DFT results

Task: estimate the rev-vdW-DF2 result for CH3CH2OH adsorbed on Ir(111) precovered with 2.5 Me-amd per nm² (1.61 nm² cell, Me-amd: N,N'-dimethylacetamidinate).
Answer: longest C–H bond in the adsorbed species 1.11 Å, intra-adsorbate C–C bond length 1.52 Å, C–O bond length in the adsorbate 1.43 Å and O–H bond length in the adsorbate 0.99 Å